DFT results

monoclinic GdNbO$_4$(010) covered by hexagonal Zr(10$\bar{1}$0) by r²SCAN+rVV10 (remark: this method failed a lab check: work of separation) → interfacial work of separation 2.14 J/m2
NbC(100)/1L BiOCl by r²SCAN+rVV10 → rigid work of separation 0.440 J/m2, interfacial separation d$_{int}$ 3.037 Å, work function Φ of the contact 3.720 eV, vacuum-level shift ΔE$_{vac}$ upon sheet adsorption 0.511 eV
P63/mmc Ti3Al(0001) on P4/mmm BaNb4O6(001) by r²SCAN+rVV10 → interfacial work of separation 2.41 J/m2, shortest film–substrate distance 2.04 Å, work function difference (film minus the substrate) 1.20 eV
I41md TaAs(001) on P212121 As2O5(100) by r²SCAN+rVV10 → shortest film–substrate distance 1.91 Å, interface dipole barrier -0.66 eV